Computed values

* Mn4Fe3NiGe4 (#44): r²SCAN (remark: doubtful) mean atomic volume 13.2 Å³/atom
* kyanite (Al2SiO5) (#2), Al-site Zn (site 2 of 4), 1 in 8: PBE0 calculated max. energy gap near E_F 6.041 eV, calculated HOMO-LUMO gap 1.724 eV, total spin magnetic moment of the cell 1 μ_B, maximum site-projected spin moment 0.430 μ_B [experiment: undoped Al2SiO5 (kyanite, P-1): band gap = 9.4 eV (300 K, normal-incidence specular reflectance)]
* ScGa2AlO6 (#15), (001)-oriented surface, 5.2 Å film: HSE mean NN distance 1.823 Å, film thickness t from the outermost nuclear positions 4.844 Å, shortest nearest-neighbor distance 1.786 Å
* YMnAu4, (110) film, about 8 Å thick: GGA-PBEsol total magnetic moment per atom 0.70 μB per atom
* Ca4PdPt3In2 (P1): r2SCAN+SOC (remark: doubtful: it includes the strain energy of another functional's geometry) mixing energy relative to Ca2Pt2In and Ca2Pd2In in the C2/c structure -1.838 meV per atom
* SnPtGe (#216), Ge-site As, 1 in 8: r2SCAN+SOC (remark: doubtful: it includes the strain energy of another functional's geometry) substitution energy 0.35 eV
* LiAgPb2Cl6 (#146), neutral interstitial O, 40-atom cell, from the pure elements: LAK (remark: doubtful: it includes the strain energy of another functional's geometry) defect formation energy 0.91 eV
* HfZrAg2, film, in (110) orientation,, about 7 Å thick, with Ti for the outermost Zr: HSE calculated E_g 0.00 eV
* Fe3Te8 (#148): optPBE-vdW average DOS within approximately ±0.4 eV of the Fermi level 0.724 states/eV per atom, spin polarisation near the Fermi level -45.22 %, maximum site-projected spin moment 0.681 μ_B
* IrNiCuAl (#216): GGA-PBEsol average DOS within approximately ±0.2 eV of the Fermi level 0.483 states/eV per atom, average v_F 4.217 10⁵ m/s, G_Hill 67.80 GPa, Young's modulus (Voigt–Reuss–Hill average) 184.2 GPa, elastic stiffness coefficient c11 250.7 GPa, elastic stiffness coefficient c12 200.5 GPa
* Sc2S2BrI, neutral vacancy on the Sc sublattice (next to 2 I and 4 S) in a sheet, 36-atom cell: r²SCAN z_max − z_min of the atomic positions 6.580 Å, mean outward displacement of first-shell atoms from the defect site 0.002 Å, displacement d_max of the most displaced host atom 1.609 Å
* Sc8Si4Te3Se (#166): PET-OMat-S (machine-learned potential) formation enthalpy -0.99 eV/atom